Computed values

We ran DFT (PBEsol) on MgAgAuGeS4 in I-4 (remark: doubtful: the cell and its end members may not have kept one structure) and found that its MgAg₂GeS₄–MgAu₂GeS₄ mixing energy (I4̄ endmembers as reference) is -0.073 meV atom⁻¹.